Fm-3m CaF2(110) on P4mm PbTiO3(100) by r2SCAN+rVV10 → work of separation 1.36 J m-2, closest atomic contact across the interface 2.07 angstrom, interfacial dipole shift -1.04 eV
OsAl2 (001)/CuInS2 (110) interface by r2SCAN+rVV10 → work of separation 1.71 J m-2, closest atomic contact across the interface 2.29 angstrom, interfacial dipole shift -1.38 eV